Simulation summary

Formula, Case, Functional, Remark, Result
aqueous cleavage of the Si-O bond of Si(OSiH3)2(CH3)-OSiH3 (a cluster model of a low-k organosilicate) by water (helped by H2PO4⁻), "3 additional explicit water molecules, 1 M etchant, associative mechanism", r2SCAN-D4/SMD//B3LYP-D4, this method missed its lab check; the change with temperature is unreliable, log10 of the pseudo-first-order Eyring rate constant per bond in s⁻¹ at 80 °C and 1 mol/L etchant -1.2; log10 of the pseudo-first-order Eyring rate constant per bond in s⁻¹ at 160 °C and 1 mol/L etchant -0.5
the aqueous cleavage of the Si-Si bond of Si(SiH3)2(OH)-SiH3 (a cluster model of silicon) by F⁻, "no further explicit waters, etchant at 1 mol/L, associative path", DLPNO-CCSD(T)/CBS//B3LYP-D4 plus ωB97M-V/SMD solvation, "this method missed its lab check; the change with temperature is unreliable; with so few waters the separated reactants lie too high, so the etchant seems too reactive", log10 of the pseudo-first-order Eyring rate constant per bond in s⁻¹ at 80 °C and 1 mol/L etchant 8.7
aqueous oxidation of the Si-H bond of Si(SiH3)(PH2)(OH)-H (a cluster model of silicon with phosphorus) by H2O2, "explicit solvation by 3 extra waters, 1 molar etchant, oxidation in more than one elementary step", DLPNO-CCSD(T)/CBS//B3LYP-D4 plus ωB97M-V/SMD solvation, this method missed its lab check; the change with temperature is unreliable, log10 of the pseudo-first-order Eyring rate constant per bond in s⁻¹ at 80 °C and 1 mol/L etchant -6.4
Si–H bond breaking by F⁻ attack on SiH(GeH3)F-H in water (cluster model for SiGe), "3 additional explicit water molecules, 1 M etchant, associative mechanism", LC-ωPBE-D3(BJ)/SMD//B3LYP-D4, this method missed its lab check; the change with temperature is unreliable, log10 of the pseudo-first-order Eyring rate constant per bond in s⁻¹ at 80 °C and 1 mol/L etchant -3.5
wet-etch reaction in which aqueous HF2⁻ breaks the Si-Si bond of silicon modeled as a SiH(SiH3)2-SiH3 cluster, "3 additional explicit water molecules, 1 M etchant, associative mechanism", r2SCAN-D4/SMD//B3LYP-D4, this method missed its lab check; the change with temperature is unreliable, log10 of the pseudo-first-order Eyring rate constant per bond in s⁻¹ at 80 °C and 1 mol/L etchant -5.1
aqueous oxidation of the Si-H bond of SiH(SiH3)2-H (a cluster model of silicon) by H2O2 with HCl, "3 more explicit waters, c(etchant) = 1 mol/L, etchant preassembled, oxidation in one step", ωB97M-V/C-PCM//B3LYP-D4, "this method missed its lab check; the change with temperature is unreliable; probably too high, as this functional overestimates saddles with a long O-O bond", log10 of the reaction rate per bond in 1/s from the Eyring equation at 80 °C with the preassociated etchant complex at 1 M -9.1
the aqueous cleavage of the In-O bond of In(OH)2(H2O)-OIn(OH)2(H2O) (a cluster model of In2O3) by NH2OH (by its O), "3 further explicit waters, etchant at 1 mol/L, a path on which the metal first binds the new group", PBE0-D3(BJ)/SMD//B3LYP-D4, "this method missed its lab check; the change with temperature is unreliable; the metal has fewer neighbors than in many solids, so may react far more easily than its film; the metal may hold too few waters; ωB97M-V's barriers on metals are below measured ones; forms with a further bridge, which can be much lower, were left out", log10 of the pseudo-first-order Eyring rate constant per bond in s⁻¹ at 80 °C and 1 mol/L etchant 6.0
the aqueous cleavage of the Si-N bond of Si(OH)F2-NHSiH3 (a cluster model of silicon nitride) by H3PO4, "3 further explicit waters, etchant at 1 mol/L, associative path", ωB97M-V/C-PCM//B3LYP-D4, this method missed its lab check; the change with temperature is unreliable; ωB97M-V's Si-N barriers are far below those from measured etch rates, log10 of the pseudo-first-order Eyring rate constant per bond in s⁻¹ at 80 °C and 1 mol/L etchant 6.0; log10 of the pseudo-first-order Eyring rate constant per bond in s⁻¹ at 160 °C and 1 mol/L etchant 5.0
Si-Ge bond oxidation in an aqueous medium with HO2⁻ as the oxidant (SiGe represented by a SiH2(OH)-Ge(SiH3)3 cluster), "explicit solvation by 3 extra waters, 1 molar etchant, oxidation in more than one elementary step", LC-ωPBE-D3(BJ)/SMD//B3LYP-D4, this method missed its lab check; the change with temperature is unreliable; ωB97M-V's barriers for Ge and SiGe are far above those from measured etch rates, log10 of the pseudo-first-order Eyring rate constant per bond in s⁻¹ at 80 °C and 1 mol/L etchant 5.8
the aqueous cleavage of the Si-O bond of SiF3-OSi(OSiH3)3 (a cluster model of SiO2) by F⁻, "3 further explicit waters, etchant at 1 mol/L, associative path", PBE0-D3(BJ)/SMD//B3LYP-D4, this method missed its lab check; the change with temperature is unreliable, log10 of the pseudo-first-order Eyring rate constant per bond in s⁻¹ at 80 °C and 1 mol/L etchant 5.3
"bond-cleaving attack of HF, accompanied by H3PO4, on the Si–N bond of the Si3N4 cluster model SiF3-N(SiH3)2 in water", "3 extra explicit H2O, [preassociated etchant] = 1 M, associative mechanism", r2SCAN-D4/SMD//B3LYP-D4, this method missed its lab check; the change with temperature is unreliable; ωB97M-V's Si-N barriers are far below those from measured etch rates, log10 of the reaction rate per bond in 1/s from the Eyring equation at 80 °C with the preassociated etchant complex at 1 M 6.0; log10 of the reaction rate per bond in 1/s from the Eyring equation at 160 °C with the preassociated etchant complex at 1 M 6.1
the aqueous cleavage of the Si-N bond of Si(OPO(OH)2)(OH)2-NHSiH3 (a cluster model of nitride in phosphoric acid) by HF2⁻, "3 further explicit waters, etchant at 1 mol/L, associative path", ωB97M-V/C-PCM//B3LYP-D4, this method missed its lab check; the change with temperature is unreliable; ωB97M-V's Si-N barriers are far below those from measured etch rates, log10 of the pseudo-first-order Eyring rate constant per bond in s⁻¹ at 80 °C and 1 mol/L etchant 6.1
the aqueous oxidation of the Ge-Si bond of GeH2(SiH3)-SiH3 (a cluster model of SiGe) by peracetic acid with HF, "3 further explicit waters, etchant at 1 mol/L, its parts already together, one-step oxidation", LC-ωPBE-D3(BJ)/SMD//B3LYP-D4, this method missed its lab check; the change with temperature is unreliable; ωB97M-V's barriers for Ge and SiGe are far above those from measured etch rates, log10 of the reaction rate per bond in 1/s from the Eyring equation at 80 °C with the preassociated etchant complex at 1 M -7.6
oxidation of the SiGe model compound Si(GeH3)(OH)2–H at the Si–H bond with HO2⁻ in aqueous solution, "explicit solvation by 3 extra waters, 1 molar etchant, oxidation in more than one elementary step", ωB97M-V/C-PCM//B3LYP-D4, this method missed its lab check; the change with temperature is unreliable, log10 of the pseudo-first-order Eyring rate constant per bond in s⁻¹ at 80 °C and 1 mol/L etchant 4.1
water-induced In–N bond scission in aqueous InCl2(H2O)-NH2 (a molecular model of InN), "3 extra explicit H2O, pure water, hydrolysis reaction", r2SCAN-D4/SMD//B3LYP-D4, "this method missed its lab check; the change with temperature is unreliable; the metal has fewer neighbors than in many solids, so may react far more easily than its film; the metal may hold too few waters; ωB97M-V's barriers on metals are below measured ones", "log₁₀(k_TST/s⁻¹) per bond (pure H₂O, 80 °C) 4.8; log₁₀(k_TST/s⁻¹) per bond (pure H₂O, 160 °C) 5.9"
the aqueous cleavage of the Si-Ge bond of Si(GeH3)2(OH)-GeH3 (a cluster model of SiGe) by F⁻, "3 further explicit waters, etchant at 1 mol/L, associative path", LC-ωPBE-D3(BJ)/SMD//B3LYP-D4, this method missed its lab check; the change with temperature is unreliable; ωB97M-V's barriers for Ge and SiGe are far above those from measured etch rates, log10 of the pseudo-first-order Eyring rate constant per bond in s⁻¹ at 80 °C and 1 mol/L etchant 0.5
"the aqueous cleavage of the Ge-Si bond of GeH-Si at a corner of a ten-atom cage cut from silicon and capped with H, as on a (111) face, with Si elsewhere (a cluster model of SiGe) by OH⁻", "3 further explicit waters, etchant at 1 mol/L, direct path with no adduct", PBE0-D3(BJ)/SMD//B3LYP-D4, this method missed its lab check; the change with temperature is unreliable; ωB97M-V's barriers for Ge and SiGe are far above those from measured etch rates, log10 of the pseudo-first-order Eyring rate constant per bond in s⁻¹ at 80 °C and 1 mol/L etchant -8.0
"reaction in which HF2⁻, accompanied by NH4⁺, splits the Si–N bond of the silicon nitride model fragment SiF3-N(SiH3)2 in an aqueous medium", "3 extra explicit H2O, [preassociated etchant] = 1 M, associative mechanism", PBE0-D3(BJ)/SMD//B3LYP-D4, "this method missed its lab check; the change with temperature is unreliable; rough, as its top isn't a saddle; ωB97M-V's Si-N barriers are far below those from measured etch rates", log10 of the reaction rate per bond in 1/s from the Eyring equation at 80 °C with the preassociated etchant complex at 1 M 6.0
"cleavage of the Si–C bond in Si(OH)F2-CH3, a molecular model of low-k organosilicate glass, by the F⁻ ion in water", "3 additional explicit water molecules, 1 M etchant, associative mechanism", PBE0-D3(BJ)/SMD//B3LYP-D4, this method missed its lab check; the change with temperature is unreliable, log10 of the pseudo-first-order Eyring rate constant per bond in s⁻¹ at 80 °C and 1 mol/L etchant -11.6
"aqueous Si–O hydrolysis (cluster: SiF3-OSi(OH)2F, model for: SiO2, reagent: H2O, assisting species: H3PO4)", "3 additional explicit water molecules, 1 M etchant, associative mechanism", r2SCAN-D4/SMD//B3LYP-D4, "this method missed its lab check; the change with temperature is unreliable; rough, as its top isn't a saddle", log10 of the pseudo-first-order Eyring rate constant per bond in s⁻¹ at 80 °C and 1 mol/L etchant 6.6; log10 of the pseudo-first-order Eyring rate constant per bond in s⁻¹ at 160 °C and 1 mol/L etchant 5.6
wet-etch step in which aqueous OH⁻ breaks the Zr-O bond of the ZrO2 cluster model Zr(OH)2F-OZr(OH)3, "3 additional explicit water molecules, 1 M etchant, hydrolysis", ωB97M-V/C-PCM//B3LYP-D4, "this method missed its lab check; the change with temperature is unreliable; the metal has fewer neighbors than in many solids, so may react far more easily than its film; the metal may hold too few waters; ωB97M-V's barriers on metals are below measured ones; forms with a further bridge, which can be much lower, were left out", log10 of the pseudo-first-order Eyring rate constant per bond in s⁻¹ at 80 °C and 1 mol/L etchant 3.3
HF-induced splitting of SiF3-SnH3 (SiGeSn model cluster) at its Si–Sn bond under aqueous conditions, "3 additional explicit water molecules, 1 M etchant, associative mechanism", r2SCAN-D4/SMD//B3LYP-D4, this method missed its lab check; the change with temperature is unreliable, log10 of the pseudo-first-order Eyring rate constant per bond in s⁻¹ at 80 °C and 1 mol/L etchant 4.9
hydrolysis of the Si–N bond in the silicon nitride cluster model SiF3-NH2 by water in aqueous solution, associative reaction in pure water with 3 more waters included explicitly, ωB97M-V/C-PCM//B3LYP-D4, this method missed its lab check; the change with temperature is unreliable; ωB97M-V's Si-N barriers are far below those from measured etch rates, "log₁₀(k_TST/s⁻¹) per bond (pure H₂O, 80 °C) 7.5; log₁₀(k_TST/s⁻¹) per bond (pure H₂O, 160 °C) 6.8"
"aqueous cleavage of the Ge-Si bond of GeH2-Si on an edge of a ten-atom cage cut from silicon and capped with H, as on a (100) face, with Si elsewhere (a cluster model of SiGe) by HF", "1 M etchant, +3 explicit H2O, direct reaction, no adduct formed", LC-ωPBE-D3(BJ)/SMD//B3LYP-D4, this method missed its lab check; the change with temperature is unreliable; ωB97M-V's barriers for Ge and SiGe are far above those from measured etch rates, log10 of the pseudo-first-order Eyring rate constant per bond in s⁻¹ at 80 °C and 1 mol/L etchant -16.0